Simulation summary

Task: estimate the rev-vdW-DF2 result for the band of the C-C stretch of CH2 bonded to two C (mixed with the bend of CH bonded to two C and Ru; C-C stretch of CH bonded to two C and Ru; one mode per cell) at the reacting site after the step Ru(chd)(CO)3 → Ru(chd)(CO)2* + CO (chd = 1,3-cyclohexadiene) on NH₂/NH-terminated β-Si₃N₄(0001) (6.0 NH₂ nm⁻², 6.0 NH nm⁻²) (1.5 nm² per periodic cell) (remark: not checked against measurements; the product may have lower forms).
Answer: out-of-plane IR intensity per cell 0.1 km/mol

Task: estimate the rev-vdW-DF2 result for the band of the umbrella of CH3 bonded to Si (3 modes per cell) at the reacting site after the step O-H* + SiMe3(NMe2) → O-SiMe3* + HNMe2 on α-cristobalite SiO2(101) with 4.9 single silanols per nm² (1.6 nm² cell) (remark: not checked against measurements; the product may have lower forms).
Answer: out-of-plane IR intensity per cell 16 km/mol

Task: estimate the rev-vdW-DF2 result for the band of the Mo-O stretch of OH bonded to Mo (one mode per cell) at the reacting site after the step O-MoCl4* + H2O → O-MoCl3(OH)* + HCl (earlier: MoCl5 binds at O-H and loses Cl as HCl) on hydroxylated α-Al₂O₃(0001) surface with 15.3 bridging OH groups per nm² (1.4 nm² per periodic cell) (remark: not checked against measurements; the product may have lower forms; less sure, as it couples to atoms that were held).
Answer: out-of-plane IR intensity per cell 0.4 km/mol

Task: estimate the r²SCAN+rVV10 result for the band of the up-and-down vibration of H bonded to three Mo (mixed with the in-plane vibration of H bonded to three Mo; one mode per cell) at the reacting site after the step BH3 → BH2* + H* on Mo(110) (clean) (1.1 nm² per periodic cell) (remark: not checked against measurements; the product may have lower forms).
Answer: out-of-plane IR intensity per cell 0.8 km/mol

Q: What does DFT-PBEsol give for the band of the antisymmetric Ga-Cl stretch of Cl bonded to Ga (one mode per cell) at the reacting site after the step GaCl3(g) → GaCl2* + Cl* (at two bonded surface atoms (bare Si and bare Si)) on (110)-oriented silicon with hydrogen surface termination outside the reaction site (1.3 nm² per periodic cell) (remark: not checked against measurements; the product may have lower forms)?
A: The out-of-plane IR intensity per cell is 1.1 km/mol.

Q: What does rev-vdW-DF2 give for the band of the symmetric Ir-N stretch of N bonded to two C and two Ir (mixed with the motion of the slab's own bonds; one mode per cell) at the reacting site before the step NMe2* + H* → HNMe2 (earlier: HNMe2 dissociates at a bond to H) on bare Ir(111) (1.0 nm² cell) (remark: not checked against measurements)?
A: The out-of-plane IR intensity per cell is 0.8 km/mol.

Task: estimate the DFT-PBEsol result for the band of the umbrella of CH3 bonded to C (mixed with the wag of CH2 bonded to C and N; 4 modes per cell) at the reacting site after the step Hf(NEtMe)4 → Hf(NEtMe)3* + NEtMe* on bare Ge(100), with buckled dimers (p(2×2)) (1.3 nm² cell) (remark: not checked against measurements; another conformer than in r2SCAN+rVV10; the product may have lower forms; rough, from few k-points).
Answer: IR intensity per cell summed over both in-plane directions 110 km/mol

Task: estimate the DFT-PBEsol result for the band of the bend of OH bonded to Ga and In (the higher in wavenumber of 2 such; one mode per cell) at the reacting site after the step O-SiH3* + H2O → O-SiH2(OH)* + H2 (earlier: SiH3(NiPr2) binds at O-H and loses NiPr2 as HNiPr2) on amorphous InGaZnO4 with 6.9 OH per nm² (1.2 nm² cell) (remark: not checked against measurements; one small patch, and a learned potential made the glass; the product may have lower forms).
Answer: out-of-plane IR intensity per cell 4.6 km/mol

Q: What does rev-vdW-DF2 give for the band of the symmetric Ru-O stretch of O bonded to In and three Ru (mixed with the O-In stretch of In bonded to two C and O; one mode per cell) at the reacting site after the step InMe3 → InMe2* + Me* on Ru(0001) with 0.25 ML of O in hcp hollows, (2×2) (1.0 nm² per periodic cell) (remark: not checked against measurements; the product may have lower forms)?
A: The out-of-plane IR intensity per cell is 46 km/mol.

Task: estimate the rev-vdW-DF2 result for the band of the bend of NH bonded to C and two Co (mixed with the bend of CH bonded to two C; the highest in wavenumber of 3 such; one mode per cell) at the reacting site after the step aniline → NHPh* + H* (aniline dissociates at a bond to H) on Co(0001) (clean) (0.8 nm² per periodic cell) (remark: not checked against measurements; the product may have lower forms).
Answer: out-of-plane IR intensity per cell 0.4 km/mol